Computed values

Formula, Symmetry, Theory, Remark, Result
NaLa2TaS2O4, P1, PBEsol, -, hole mass (harmonic mean over directions) 0.853 m_e; shear modulus (Hill average) 33.91 GPa; Young's modulus (Hill average) 86.72 GPa; highest zone-centre vibration of the computed cell 671.3 cm⁻¹; Poisson's ratio (Hill average) 0.279; longitudinal speed of sound in a polycrystal 4.401 km/s
In₅O₉Y, "Cm, no. 8", LDA, -, hole mass (harmonic mean over directions) 1.285 m_e
AlCl₆LiTl₂, "Fm-3m, no. 225", r²SCAN, doubtful, hole mass (harmonic mean over directions) 1.196 m_e
ScSb2InO6, R3, HLE17, doubtful, hole mass (harmonic mean over directions) 3.942 m_e